Computed values

Task: estimate the HSE06 result for an O atom (bonded to 1 H at 0.99 Å and 2 Ge at 1.88 to 1.90 Å; bonded to the added H; 4.8 Å into the amorphous GeO2 from the interface) at interstitial H (charge +1; 3.8 Å into the amorphous GeO2 from the interface) in a stack of GeO$_{2}$/Ge(001) interface (remark: one small model of the interface).
Answer: ground-state IAO charge of O -0.71 e

Q: What does HSE06 give for an O atom (bonded to 2 Si at 1.60 to 1.64 Å with an angle of 157°; 2.2 Å from the defect's centre; 3.1 Å into the amorphous SiO2 from the interface at the Ga face (0001) of GaN) at an O vacancy (charge 0; 2.5 Å into the amorphous SiO2 from the interface at the Ga face (0001) of GaN) in a stack of GaN/SiO$_{2}$ heterostructure formed on the polar surfaces of GaN (remark: one small model of the interface)?
A: The ground-state IAO charge of O is -0.91 e.